Calculated properties

formula & theory & log10 of the contact resistivity in Ω cm² \\
\hline
substitutional Ga on Si site 1 (3 Ge and 1 Si neighbors) in layer 3 of the a-Ti$_{0.50}$(Si,Ge)0.50/Si$_{0.5}$Ge$_{0.5}$ interface (sample 4) & a tunnelling model on r2SCAN (VASP, relaxed, force limit: 0.01) & -9.24 \\
As in a void of the film (site 3, with 2 Ti and 6 Si as neighbours) at a contact of amorphous Ti0.50Si0.50 on Si, sample 6 & a tunnelling model on HSE06+SOC & -9.10 \\
In for Si in plane 2 (site 2, with 1 Ti and 4 Si as neighbours) at a contact of amorphous Ti0.50Si0.50 on Si, sample 26 & a tunnelling model on r2SCAN (VASP, relaxed, spin orbit: False) & -8.71 \\
B_Si at the a-Ti$_{0.50}$Si$_{0.50}$/Si contact (plane 4, site 1, 4 Si neighbours, sample 1) & a tunnelling model on r2SCAN (VASP, relaxed, k points: 4) & -9.22 \\